* Ag1 Al2 Zr2(100) surface (P4/mbm), 9.9 Å thick: HISS (remark: doubtful: it includes the strain energy of another functional's geometry) surface energy γ 2.0 J/m^2
* K1 Na1 O2 Zn1(010) surface (C2/c), 9.6 Å thick: SCAN+rVV10 (remark: doubtful: it includes the strain energy of another functional's geometry) surface energy γ 0.8 J/m^2
* Au1 Zr3(110) surface (P4/mmm), 11.3 Å thick: EAM (force field) surface energy γ 1.3 J/m^2
* ScCoTiSi2 (C2/m), (010) surface, 7.7 Å film: r2SCAN surface energy γ 2.3 J/m^2